formula  system  method  remark  net Ir deposition per ALD cycle at 300 °C [atoms/nm²]  net Ir deposition per ALD cycle at 400 °C [atoms/nm²]
thermal ALD of Ir on Ir(111) using sequential pulses of CpIr(C2H4)2, O2 and H2  doses: 10 Pa for 2 s then 100 Pa for 10 s then 100 Pa for 10 s, with 5 s purges  a mean-field microkinetic model on r2SCAN+rVV10//rev-vdW-DF2 (worse than guessing on published processes)  this model missed its lab check; the model has no sink for the precursor's carbon, so any that stays limits growth; self-limited growth  1.6  1.8